Calculated properties

At the DFT (PBEsol) level, In2Al2BAs5 [Cm] (-1% biaxial strain in the (001) plane) shows a distance from As to its farthest first-shell neighbor of 2.628 Å and an out-of-plane strain ε_⊥ for the (001) orientation of 0.889 %.

At the rev-vdW-DF2 level, GeSSe [C2/m] shows a frequency of the lowest Γ-point optical mode (negative values denote imaginary frequencies) of 78.04 1/cm.

According to r²SCANh, Sc2InGaO6 [P-3m1] (+1.5% uniaxial strain along [0001]) has a calculated band gap of 3.3 eV.

According to DFT-LDA, a 2D sheet of CdCl2 (+3% uniaxial strain in its plane, at right angles to a shortest lattice vector) has an energy relative to the unstrained structure of 3.185 meV per atom and a uniaxial membrane stress (negative in compression) of 0.815 N/m.